Calculated properties

compound & space group & case & theory & remark & result \\
\hline
low quartz (silicon(IV) oxide) & - & Re incorporated on the Si sublattice (ReSi), N↑ − N↓ equivalent to 1 μB at q = +2 and 2 μB at q = +1 & HSE06 & such values missed their lab check & lattice relaxation energy in charge state +2, starting from the relaxed structure of charge state +1 1.26 eV; electron–phonon coupling strength (Huang–Rhys factor) in charge state +2, from the geometry of charge state +1 29; ħΩ (charge +2, +2/+1 configuration coordinate) 36 meV; lattice relaxation energy in charge state +1, starting from the relaxed structure of charge state +2 1.29 eV; electron–phonon coupling strength (Huang–Rhys factor) in charge state +1, from the geometry of charge state +2 27; ħΩ (charge +1, +2/+1 configuration coordinate) 40 meV \\
baddeleyite-type hafnium(IV) oxide & - & O self-interstitial (O_{i}), N↑ − N↓ equivalent to 0 μB at q = +2 and 1 μB at q = +1 & HSE06 & a lower electronic state was found; such values missed their lab check & lattice relaxation energy in charge state +2, starting from the relaxed structure of charge state +1 1.64 eV; electron–phonon coupling strength (Huang–Rhys factor) in charge state +2, from the geometry of charge state +1 30; ħΩ (charge +2, +2/+1 configuration coordinate) 50 meV; lattice relaxation energy in charge state +1, starting from the relaxed structure of charge state +2 4.00 eV; electron–phonon coupling strength (Huang–Rhys factor) in charge state +1, from the geometry of charge state +2 140; ħΩ (charge +1, +2/+1 configuration coordinate) 27 meV \\
β-trisilicon tetranitride & P63/m, no. 176 & N vacancy defect (VN), N site type: 3 × Si at mean 1.73 Å, spin polarization 0 μB at q = +3 and 1 μB at q = +2 & HSE06 & one charge is never the lowest (negative U); such values missed their lab check & lattice relaxation energy in charge state +3, starting from the relaxed structure of charge state +2 1.77 eV; electron–phonon coupling strength (Huang–Rhys factor) in charge state +3, from the geometry of charge state +2 57; ħΩ (charge +3, +3/+2 configuration coordinate) 28 meV; lattice relaxation energy in charge state +2, starting from the relaxed structure of charge state +3 2.05 eV; electron–phonon coupling strength (Huang–Rhys factor) in charge state +2, from the geometry of charge state +3 53; ħΩ (charge +2, +3/+2 configuration coordinate) 36 meV \\